Task: estimate the r2SCAN result for a Kᵢ center in baddeleyite-type hafnium oxide (in the lowest form on its migration path) (remark: a rival form or path lies close; not checked against measurements).
Answer: minimum principal component of the elastic dipole tensor, charge state +1, Fermi level at the valence band maximum (positive for expansion) 10.6 eV, elastic dipole P_mid (intermediate eigenvalue, positive for outward expansion of the crystal), charge +1, EF = VBM 21.5 eV and maximum eigenvalue of the elastic dipole tensor Pij for q = +1 and EF = E_VBM (positive = expansive) 22.1 eV

Q: What does RPBE//rev-vdW-DF2 give for an adlayer of atomic Co on Co/Si-terminated CoSi2(110) (1.21 nm² cell) (remark: not checked against measurements; the surface itself rearranges; lies above a mixture of thinner and denser layers in rev-vdW-DF2)?
A: The integral formation energy per adsorbate at 9.9 nm⁻², Co(s) reference is -0.07 eV and the integral formation energy per adsorbate at 14.8 nm⁻², Co(s) reference is 0.13 eV.

Q: What does r²SCAN+rVV10 give for the short-circuited Pd/KNbO₃/Pd heterostructure (tetragonal P4mm film, all layers (001)-oriented) (16 cation planes thick, ending in NbO2 below and KO above, fcc Pd strained to fit the film, abrupt single-domain model, polarized toward the top interface, reached by spontaneous reversal from the opposite polarity, at the interface that the polarization points toward) (remark: not checked against measurements)?
A: The interplanar distance from the film's interfacial cation layer to the nearest electrode plane is 2.57 Å, the vertical buckling in the electrode's terminating layer at the interface is 0.38 Å, the area-normalized Bader charge of the adjacent half-electrode is 0.28 e/nm², the mean Bader charge on the outermost oxygen atoms of the film is -1.12 e and the maximum O–cation rumpling at the film's termination (positive for O outward) is 0.08 Å.

Task: estimate the r²SCAN+rVV10 on r²SCAN geometries result for the recoil ejection of Cl from the surface of initially bare Ru(0001), then modified (added Cl: 5.3 per nm²) (kick along the outward normal to the Cl atom, which has 3 Cl-Ru bonds to the surface and is outermost, 0.76 nm² cell at 0 K) (remark: the same calculation in r2SCAN missed its lab check on differences between elements' cohesive energies).
Answer: unrelaxed binding energy of Cl (cost of removal as a neutral atom, all atoms fixed) 4.12 eV

Q: What does r²SCAN+rVV10 give for a free-standing ZrO₂ slab (parent phase: polar orthorhombic Pca21, orientation: (111), cation layers: 5) (polar axis c, with 1 × (OH⁻ added on the positive face and H⁺ added on the negative face) per 46 Å² cell) (remark: not checked against measurements)?
A: The mean bond length ⟨d⟩ between OH and its 2 cation neighbours on the face with positive bound charge is 2.27 Å and the avg. Bader partial charge of OH (bound to 2 cations, positive polar surface) is -0.70 e.

Task: estimate the r²SCAN+rVV10 result for a single Al adatom on monolayer WSe2 (unreacted with the surface) (remark: this method missed its lab check; the program warned about an electronic state).
Answer: adatom adsorption energy vs. free atom, sign chosen so that positive means bound 1.00 eV

Task: estimate the HSE06 (relaxed in HSE06) result for (O₂)_i in a-In₂O₃ (at a site beside a void where it rests at charge 0 as a triplet O2 molecule, with O bonded to In at 2.50 Å, and O bonded to no metal, Fermi level at the conduction band minimum, against O2 gas) (remark: a learned potential made the glass; not checked against measurements, and a related check on crystals missed; without dispersion; one site in one model).
Answer: formation energy of the defect in the 0 charge state 1.30 eV and formation energy of the defect in the -1 charge state 0.21 eV

Task: estimate the HSE06 result for a Ge(Ti) center in PZT 50/50 (R3m, rhombohedral) (with the pure elements as reservoirs) (remark: a hybrid suits this metal reservoir poorly; not checked against measurements).
Answer: E_form (EF at midgap) 4.97 eV, favored charge state for the Fermi level at the gap center 0.00 e and defect formation energy ΔHD,q (q = 0, EF = EV) 4.97 eV